MoSi2 (No. 139), freestanding nanowire (growth direction [110], diameter 0.95 nm), 24 atoms per repeat, as Mo8Si16 | r2SCAN meta-GGA (remark: this method missed its lab check on elements' work functions; partly reconstructed from the ideal cut; magnetic here, unlike the bulk, perhaps spuriously) | work function 4.42 eV
underdense amorphous InGaZnO4 of density 5.53 g/cm³, O atom (bonded to 2 In, 1 Ga and 1 Zn at 1.86 to 2.23 Å), defect-free, quenched sample 4 | r2SCAN meta-GGA (remark: such values missed their lab check; a learned potential made the glass) | ¹⁷O C_Q -2.39 MHz | EFG asymmetry parameter η 0.27
OH* on PhEt-covered Mo(110) (1.7 PhEt nm⁻²), 1.75 nm² cell, PhEt: ethylbenzene | RPBE//rev-vdW-DF2 (remark: the same calculation in rev-vdW-DF2 missed its lab check on clean surfaces; the search may have missed a lower arrangement of the layer) | E_form using H2O gas and H2 gas as references -0.58 eV
hydroxylated m-ZrO2(-111) surface (4.5 bridging OH/nm²), HfCl4 adsorbed on a full inhibitor layer of bis(dimethylamino)dimethylsilane (bound by SiMe2(NMe2)2 + H* → SiC4H12N* + C2H7N; 2.3 per nm²), less one molecule per cell,, 1.33 nm² cell | transition-state theory on optB88-vdW//r²SCAN+rVV10 (remark: not checked against measurements; with estimated vibrations) | Arrhenius activation energy Ea,des for desorption of the intact molecule, T = 250 °C 2.92 eV | log10 of the molecular desorption rate constant in s⁻¹ at 150 °C -17.5 | log10 of the molecular desorption rate constant in s⁻¹ at 250 °C -10.8 | log10 of the molecular desorption rate constant in s⁻¹ at 350 °C -6.3
Ru (Fm-3m), inclusion of four hexagonally stacked layers on (111), both faces together | RPBE on r²SCAN geometries (remark: not checked against measurements) | fault energy per unit area -1025 mJ/m²
gas-phase reaction RuCpEt(CO)2 + HF → RuEtF(CO)2 + CpH | transition-state theory on ωB97M-V//PBE0-D3(BJ) (remark: not checked against measurements; the saddle lies below the separated products; the barrier from the reactants' complex may be much higher) | log10 k_eff (s⁻¹) per molecule at 100 Pa co-reactant pressure and 200 °C -9.6 | log10 k_eff (s⁻¹) per molecule at 100 Pa co-reactant pressure and 300 °C -7.5 | log10 k_eff (s⁻¹) per molecule at 100 Pa co-reactant pressure and 400 °C -6.0
β-Si3N4(0001) surface with 6.0 NH2 and 6.0 NH groups per nm², C atom (in CH3O3S, which has no bond to the surface; bonded to 3 H and S) of reacted MeSO3H (split into CH3O3S (with no bond to the surface) and H (on N)), coverage 0.67 per nm² | r²SCAN ΔSCF on r²SCAN+rVV10 geometries (remark: its lab check passed, but had no case like this; other products may be lower) | C 1s BE (vs. E_vac of the adsorbate-free surface, one-point calibration to experiment) 289.56 eV
Si(111) with one H on each top Si atom, etch step (*Si)GeH3 + HF(g) → *SiH + GeH3F(g) (HF breaking the last Ge-Si back bond), 1.15 nm² cell | rev-vdW-DF2//r²SCAN+rVV10 (remark: r2SCAN+rVV10 missed its lab check on barriers) | activation barrier relative to the adsorbed state 1.78 eV | energy of the transition state relative to the isolated reactants 1.63 eV | energy barrier of the back reaction from the adsorbed products 1.75 eV
gas-phase dissociation ZrCp(NMe2)3 → Zr(NMe2)3 + Cp | B2GP-PLYP-D3(BJ)//ωB97X-D3(BJ) (remark: not checked against measurements) | bond dissociation energy D_0 4.31 eV
CH3CH2CH3 adsorbed on Si-terminated ZrSi2(021) (axes c < a < b) | detailed balance with unit sticking on optB88-vdW//rev-vdW-DF2 (remark: the same calculation in rev-vdW-DF2 missed its lab check on binding energies) | log10 k_des (s⁻¹) at 200 °C 11.7 | log10 k_des (s⁻¹) at 300 °C 12.2 | log10 k_des (s⁻¹) at 400 °C 12.5
gas-phase bond cleavage in CFCl⁻ yielding CF + Cl⁻ | ωB97M-V//ωB97X-D3(BJ) (remark: not checked against measurements) | dissociation energy at 0 K 0.87 eV
the reaction 3 Pt(CH2CHCH2)2(g) + SiH2Cl2(g) → Pt3Si(s) + 3 CH3CHCH2(g) + 3/2 C2H4(g) + 3 C2H2(g) + 2 HCl(g) | ωB97M-V with measured sublimation enthalpies and rev-vdW-DF2's formation energy of the solid (remark: this method missed its lab check) | ΔH_rxn(298 K) 0.18 eV
dissociative ionization of gaseous YH3 into YH2 + H⁺ + 2 e⁻ by electron impact | ωB97M-V//ωB97X-D3(BJ) (remark: not checked against measurements) | thermodynamic threshold (T = 0 K) 16.57 eV
subsurface interstitial N under the ferromagnetic Co(0001) surface, 2.1 N atoms/nm², most stable site 2.15 to 4.3 Å deep | rev-vdW-DF2 | maximum host-atom displacement Δr_max 0.13 Å | E_strain(host) 0.42 eV
RhAl (Pm-3m), free-standing 0.44 nm diameter [111] nanowire, 6 atoms per repeat, as Al3Rh3, 300 K, current along the wire | r2SCAN meta-GGA (remark: not checked against measurements; magnetic here, unlike the bulk, perhaps spuriously; its moments gain little, and may vanish with more k-points) | ballistic-limit conductance (chemical potential shift Δμ = -0.2 eV) 1.56 G₀ | ballistic-limit conductance (chemical potential shift Δμ = -0.1 eV) 1.53 G₀ | ballistic-limit conductance (chemical potential shift Δμ = +0.1 eV) 1.28 G₀ | ballistic-limit conductance (chemical potential shift Δμ = +0.2 eV) 1.91 G₀
initially clean monoclinic HfO2(-111) with 0.8 HBr per nm² adsorbed, 1.31 nm² cell | r²SCAN+rVV10 | mean net atomic charge (Bader) before modification, surface Hf that gains 1 added Br neighbors 2.69 e | final-state mean Bader charge of surface hafnium bonded to 1 added Br 2.67 e | average backbond length to O before the modification for surface Hf bound to 1 of the added Br (intact backbonds only) 2.098 Å | final mean length of surviving Hf–O back bonds at surface Hf coordinated by 1 added Br 2.150 Å